Calculated properties

an adlayer of AlF on Al/Ni-terminated NiAl(110), 0.94 nm² cell
functional: RPBE//rev-vdW-DF2
remark: not checked against measurements; lies above a mixture of thinner and denser layers in rev-vdW-DF2
mean adsorption energy per adsorbate (negative if bound) (4.3 per nm²): -1.90 eV
mean adsorption energy per adsorbate (negative if bound) (6.4 per nm²): -1.93 eV
mean adsorption energy per adsorbate (negative if bound) (11.7 per nm²): -1.79 eV

monoclinic ZrO2 (space group P21/c), Al_Zr, q = -1, n_def = 1 × 10²⁰ cm⁻³, no scattering by free carriers
functional: PBEsol (partly with r2SCAN force constants) + T-matrix and Boltzmann transport
remark: the same calculation in r2SCAN missed its lab check on dopants that give free carriers; the host's anharmonic force constants fit less well than usual
mean phonon-defect scattering rate from the mass change alone (1.5 THz): 0.24 ns⁻¹
mean phonon-defect scattering rate from the mass change alone (2 THz): 0.72 ns⁻¹
mean phonon-defect scattering rate from the mass change alone (3 THz): 4.1 ns⁻¹
mean phonon-defect scattering rate from the mass change alone (4 THz): 12 ns⁻¹
mean phonon-defect scattering rate from the mass change alone (6 THz): 50 ns⁻¹
mean phonon-defect scattering rate from the mass change alone (8 THz): 53 ns⁻¹